At the r2SCAN+rVV10 level, Si15C13O4 (I-4m2) shows a net spin moment of 0.00 μB/atom. According to r2SCAN+rVV10, Cs3Al11O18 (P2_1/m) has a mass per unit volume of 4.13 g/cm^3, a formation energy with respect to competing phases of 44 meV per atom and a cohesive energy of the solid of 6.09 eV atom⁻¹. According to r2SCAN+rVV10, Ba4MgTeO8 (Cmmm) has a modulus of rigidity of 47 GPa and a Young's modulus of 123 GPa. At the r2SCAN level, Zr24OsW7N48 (Cm) (remark: the magnetic order is undecided) shows a net spin moment of 0.03 μB/atom. According to r2SCAN, CaAl2SiO6 (C2) has a mass per unit volume of 3.44 g/cm^3 and a cohesive energy of the solid of 6.39 eV atom⁻¹. In experiments on CaAl2SiO6 (CaTs pyroxene, monoclinic, C2/c), the density is 3.43 g/cm³. According to r2SCAN, GdBi3O6 (Ia-3) has a mean atomic volume of 16.7 Å³ per atom. At the r2SCAN level, the Ba3Al12S20 (001) surface (P2_1) shows a specific surface energy of 0.57 J m-2. At the r2SCAN level, the (111) surface of MgCd2BeS4 (C2221) shows a specific surface energy of 0.47 J m-2. At the RPBE level, the ScCo6Ge6 (0001) surface (P6/mmm) shows a DFT-RPBE adsorption energy E_ads of H of -0.39 eV, an E_ads of CH3 (RPBE) of 0.70 eV and a DFT-RPBE adsorption energy of atomic hydrogen minus that of CH3 of -1.09 eV. At the r2SCAN level, the Cs2CuMnSe2S2 (120) surface (Fdd2) shows a specific surface energy of 0.20 J m-2. At the r2SCAN level, AcBO3 (P2_1/m) shows a calculated energy band gap of 5.03 eV. At the r2SCAN+rVV10 level, K6In2NHS5 (P1) shows a mass per unit volume of 2.61 g/cm^3, a formation energy with respect to competing phases of 12 meV per atom and a cohesive energy of the solid of 3.30 eV atom⁻¹.